First-principles data

B3Ga4N7 (R3m, #160)
functional: PET-OMat-S (machine-learned potential)
wavenumber of the lowest-lying optical phonon at the Brillouin zone centre (negative if imaginary): 77.40 cm^-1

Ge3Sc4Si (Cm, #8)
functional: SevenNet-l3i5 (machine-learned potential)
wavenumber of the lowest-lying optical phonon at the Brillouin zone centre (negative if imaginary): 80.24 cm^-1

Rb3KIn4P4H4 (R3m)
functional: PET-OMAD-S (machine-learned potential)
wavenumber of the lowest-lying optical phonon at the Brillouin zone centre (negative if imaginary): 51.97 cm^-1

AuCuGe2La (I-4m2, #119)
functional: PET-OMAD-S (machine-learned potential)
wavenumber of the lowest-lying optical phonon at the Brillouin zone centre (negative if imaginary): -40.52 cm^-1

MgPd2Ag (Fm-3m)
functional: optB88-vdW
wavenumber of the lowest-lying optical phonon at the Brillouin zone centre (negative if imaginary): 118.9 cm^-1

AgHf2N3 (P-3m1, #164)
functional: BEEF-vdW
wavenumber of the lowest-lying optical phonon at the Brillouin zone centre (negative if imaginary): -47.39 cm^-1

IrRhW6 (Pm-3, #200)
functional: MACE-MPA-0 (machine-learned potential)
wavenumber of the lowest-lying optical phonon at the Brillouin zone centre (negative if imaginary): -39.53 cm^-1

BaCaAsH (P63mc)
functional: MACE-MPA-0 (machine-learned potential)
wavenumber of the lowest-lying optical phonon at the Brillouin zone centre (negative if imaginary): 53.32 cm^-1

Pd4RuTa (F-43m, #216)
functional: SevenNet-0 (machine-learned potential)
wavenumber of the lowest-lying optical phonon at the Brillouin zone centre (negative if imaginary): -103.2 cm^-1

Ca2GaNbO6 (I4/m, #87)
functional: MACE-MPA-0 (machine-learned potential)
wavenumber of the lowest-lying optical phonon at the Brillouin zone centre (negative if imaginary): -137.2 cm^-1

Fe3Co2Pt4Ni3 (P2/m)
functional: EAM (force field)
wavenumber of the lowest-lying optical phonon at the Brillouin zone centre (negative if imaginary): 47.67 cm^-1

CHf5N4 (R-3m, #166)
functional: MACE-MPA-0 (machine-learned potential)
wavenumber of the lowest-lying optical phonon at the Brillouin zone centre (negative if imaginary): 70.55 cm^-1

Ir2LaSn2 (I4/mmm, #139)
functional: hybrid DFT (HSE06)
wavenumber of the lowest-lying optical phonon at the Brillouin zone centre (negative if imaginary): 79.06 cm^-1

CSc2SnZn (P4/mmm, #123)
functional: DFT (PBEsol)
wavenumber of the lowest-lying optical phonon at the Brillouin zone centre (negative if imaginary): 59.55 cm^-1

Li6O6U (R-3m, #166), [1-100] axis strained uniaxially by +3%
functional: DFT (PBEsol)
remark: doubtful: two programs disagree under PBEsol
wavenumber of the lowest-lying optical phonon at the Brillouin zone centre (negative if imaginary): 35.30 cm^-1

NiRu8 (I4/mmm, #139)
functional: PET-OMat-S (machine-learned potential)
wavenumber of the lowest-lying optical phonon at the Brillouin zone centre (negative if imaginary): 141.2 cm^-1

C2ZnZr3 (P63/mmc, #194)
functional: PET-OMat-S (machine-learned potential)
wavenumber of the lowest-lying optical phonon at the Brillouin zone centre (negative if imaginary): 30.14 cm^-1

HfMo5 (Cmmm, #65)
functional: DFT (PBEsol)
wavenumber of the lowest-lying optical phonon at the Brillouin zone centre (negative if imaginary): 154.4 cm^-1

Lu3O8 (P-62m, #189)
functional: LDA+U
wavenumber of the lowest-lying optical phonon at the Brillouin zone centre (negative if imaginary): -380.9 cm^-1

BaCdGa2Zn (Imm2, #44)
functional: PET-OMAD-S (machine-learned potential)
wavenumber of the lowest-lying optical phonon at the Brillouin zone centre (negative if imaginary): 64.61 cm^-1

Hf3O10Pb4 (I4/mmm, #139)
functional: MACE-MPA-0 (machine-learned potential)
wavenumber of the lowest-lying optical phonon at the Brillouin zone centre (negative if imaginary): -96.27 cm^-1

CMo2P2Sr2 (C2/m, #12)
functional: MACE-MPA-0 (machine-learned potential)
wavenumber of the lowest-lying optical phonon at the Brillouin zone centre (negative if imaginary): 89.82 cm^-1

AlIn5Sb6 (C222, #21)
functional: PET-MAD-S 1.6 (machine-learned potential)
wavenumber of the lowest-lying optical phonon at the Brillouin zone centre (negative if imaginary): 42.30 cm^-1

Ba10N4S3Se (P1, #1)
functional: PET-OMAD-S (machine-learned potential)
wavenumber of the lowest-lying optical phonon at the Brillouin zone centre (negative if imaginary): 33.53 cm^-1

Ca4CdPb2 (R-3m)
functional: DFT (r2SCAN)
wavenumber of the lowest-lying optical phonon at the Brillouin zone centre (negative if imaginary): 53.52 cm^-1

Cu6MnTa (P4/mmm, #123)
functional: rVV10
wavenumber of the lowest-lying optical phonon at the Brillouin zone centre (negative if imaginary): -63.46 cm^-1

RuPd4PtSi3 (Amm2)
functional: DFT (PBEsol)
wavenumber of the lowest-lying optical phonon at the Brillouin zone centre (negative if imaginary): 64.62 cm^-1

In3Sc5 (I4/mmm, #139)
functional: MACE-MPA-0 (machine-learned potential)
wavenumber of the lowest-lying optical phonon at the Brillouin zone centre (negative if imaginary): 83.30 cm^-1

Ga2O6Sr3 (R-3c, #167)
functional: MACE-MPA-0 (machine-learned potential)
wavenumber of the lowest-lying optical phonon at the Brillouin zone centre (negative if imaginary): 60.64 cm^-1

V2Co (I4/mcm)
functional: PET-OMat-S (machine-learned potential)
wavenumber of the lowest-lying optical phonon at the Brillouin zone centre (negative if imaginary): 159.3 cm^-1

Ge4N8PbSi (I-4, #82)
functional: PET-OMat-S (machine-learned potential)
wavenumber of the lowest-lying optical phonon at the Brillouin zone centre (negative if imaginary): 85.76 cm^-1

O6RaSb2 (P-31m, #162)
functional: PET-MAD-S 1.6 (machine-learned potential)
wavenumber of the lowest-lying optical phonon at the Brillouin zone centre (negative if imaginary): 89.17 cm^-1